Computed values

With rev-vdW-DF2, we obtain for Sn2ZnCdTe4 (space group P3m1) (-1% biaxial strain in the (0001) plane) a calculated band gap of 0.00 eV. With HSE06, we obtain for rhombohedral Ag2Cl6NaSc (space group R3, No. 146) (at 3 GPa) a calculated band gap of 4.54 eV. Calculations on trigonal Nb3S5Te (space group P31m, No. 157) with LDA yield a calculated band gap of 0.00 eV. With r2SCAN, we obtain for orthorhombic AgCoTa (space group Cmcm, No. 63) (+0.8% uniaxial strain along [010]) a calculated band gap of 0.00 eV. Calculations on hexagonal diamond Si (space group P6_3/mmc, No. 194) (-3.6% biaxial strain in the (11-20) plane, other dimensions held) with HSE06 yield a calculated band gap of 0.28 eV. In experiments on unstrained Si (4H, P63/mmc), the optical gap is 1.2 eV (single crystal). Calculations on scheelite-type O4PbW (-0.5% uniaxial strain along [001]) with v2-sregTM yield a calculated band gap of 3.48 eV. In the lab, unstrained O4PbW (scheelite, I41/a) shows a band gap of 3.9 eV. With r2SCAN, we obtain for delafossite InAgO2 (space group R-3m) a calculated band gap of 0.70 eV. In the lab, it shows a band gap of 1.92 eV (α, delafossite). Calculations on monoclinic Cu6InSn2 (space group C2/m, No. 12) with AM05 yield a calculated band gap of 0.00 eV.